At the DFT-r2SCAN level, W-for-Si substitution at the CSL interface of tetragonal WSi₂(110) and TiN(111) (N-terminated) (most favourable site, a single antisite atom per 0.71 nm², 4:9 in-plane cell ratio, misoriented by 0.2°, TiN strained 1.2%/0.4%) (remark: an idealized interface, with no sites tried inside the TiN) shows a shortest W-N distance from the antisite atom of 2.27 Å, a shortest W-Si distance from the antisite atom of 2.68 Å, a shortest W-W distance from the antisite atom of 2.69 Å, a Bader charge of the W antisite atom of 0.65 e, a Hirshfeld magnetic moment of the W antisite atom of 0.00 μB and a Voronoi volume of the W antisite atom of 15.1 Å³.